Calculated properties

Task: estimate the DFT (LDA) result for As_Se (site 1 of 4) in HfSeTe (space group #156) (1 in 16).
Answer: density of states within about 0.4 eV of the Fermi level 0.237 states/eV per atom

Q: What does DFT-PBEsol give for neutral Y_i in intermetallic Y4SnBi2 (space group #122) (28-atom cell, from the pure elements)?
A: The formation energy is 2.86 eV.